Simulation summary

compound  system  theory  relaxation volume Ω_rel of an interstitial chlorine atom [Å3]  change in total cell magnetisation on addition of one chlorine atom [Bohr magnetons]
hexagonal InGdO3  Cl_i defect  r²SCAN  14.3  -1